Simulation summary

NiCoSe4 in P2/m, no. 10 | r2SCAN+rVV10 | nickel 3d occupation number per atom: 8.6 | occupied Ni 3d band centre relative to EF: -2.63 eV | cobalt 3d occupation number per atom: 7.7 | occupied Co 3d band centre relative to EF: -1.76 eV | selenium 4p occupation number per atom: 4.3 | occupied Se 4p band centre relative to EF: -3.53 eV
SrMg2Au2 in I4/mmm, no. 139 | DFT (r2SCAN) | gold 5d occupation number per atom: 9.8 | occupied Au 5d band centre relative to EF: -4.96 eV
ScAu2Ge in Cmcm, no. 63 | DFT (r2SCAN) | germanium 4p occupation number per atom: 3.4 | occupied Ge 4p band centre relative to EF: -3.77 eV
MnSbSe3 in Pnma | r2SCAN+rVV10 | manganese 3d occupation number per atom: 5.3 | occupied Mn 3d band centre relative to EF: -3.57 eV | antimony 5s occupation number per atom: 1.9 | occupied Sb 5s band centre relative to EF: -9.01 eV | antimony 5p occupation number per atom: 2.5 | selenium 4p occupation number per atom: 4.6
alpha-sodium molybdate | DFT (r2SCAN) | molybdenum 4d occupation number per atom: 3.4 | DOS-weighted average of E − E_VBM over occupied Mo 4d states: -3.17 eV | oxygen 2p occupation number per atom: 4.9 | DOS-weighted average of E − E_VBM over occupied O 2p states: -1.41 eV
Sr3Pb(CO3)4 in R32, no. 155 | DFT (r2SCAN) | oxygen 2p occupation number per atom: 4.8 | DOS-weighted average of E − E_VBM over occupied O 2p states: -3.16 eV
NaC2O3N2H3 in P21/m | DFT (r2SCAN) | hydrogen 1s occupation number per atom: 0.6 | DOS-weighted average of E − E_VBM over occupied H 1s states: -7.28 eV
Mn2AsO6 in P4_2/mnm, no. 136 | r2SCAN+U | oxygen 2p occupation number per atom: 5.0 | occupied O 2p band centre relative to EF: -4.56 eV
Co3TeO6 in R3 | r2SCAN+U | oxygen 2p occupation number per atom: 5.1 | DOS-weighted average of E − E_VBM over occupied O 2p states: -3.57 eV
Y8Ag2Zn in C2/m, no. 12 | DFT (r2SCAN) | yttrium 4d occupation number per atom: 2.1 | occupied Y 4d band centre relative to EF: -1.10 eV | silver 4d occupation number per atom: 9.7 | occupied Ag 4d band centre relative to EF: -5.23 eV | zinc 3d occupation number per atom: 9.9 | occupied Zn 3d band centre relative to EF: -7.04 eV
Sr3Mg9Zn2 in Immm, no. 71 | DFT (r2SCAN) | zinc 3d occupation number per atom: 10 | occupied Zn 3d band centre relative to EF: -7.21 eV
C6H11N3O6 in P-1 | r2SCAN+rVV10 | carbon 2p occupation number per atom: 2.7 | DOS-weighted average of E − E_VBM over occupied C 2p states: -5.42 eV | hydrogen 1s occupation number per atom: 0.6 | DOS-weighted average of E − E_VBM over occupied H 1s states: -5.87 eV | oxygen 2p occupation number per atom: 4.7 | DOS-weighted average of E − E_VBM over occupied O 2p states: -3.53 eV
CaYPdGa in Amm2 | DFT (r2SCAN) | gallium 4p occupation number per atom: 2.7 | occupied Ga 4p band centre relative to EF: -1.81 eV
Sc6NiSi2 in P-62m, no. 189 | DFT (r2SCAN) | scandium 3d occupation number per atom: 1.8 | occupied Sc 3d band centre relative to EF: -1.44 eV | nickel 3d occupation number per atom: 8.8 | occupied Ni 3d band centre relative to EF: -2.17 eV | silicon 3p occupation number per atom: 3.4 | occupied Si 3p band centre relative to EF: -2.27 eV
Sr3LaBiCu2HgO10 in P1, no. 1 | r2SCAN+U | bismuth 6p occupation number per atom: 1.2 | occupied Bi 6p band centre relative to EF: -4.91 eV | copper 3d occupation number per atom: 9.2 | occupied Cu 3d band centre relative to EF: -3.90 eV | mercury 5d occupation number per atom: 9.7 | occupied Hg 5d band centre relative to EF: -6.97 eV
CsRb2AlSb2 in Ibam | r2SCAN+rVV10 | cesium 5p occupation number per atom: 6.0 | DOS-weighted average of E − E_VBM over occupied Cs 5p states: -10.11 eV | rubidium 4p occupation number per atom: 6.0 | DOS-weighted average of E − E_VBM over occupied Rb 4p states: -12.22 eV | aluminum 3p occupation number per atom: 2.0 | antimony 5s occupation number per atom: 1.6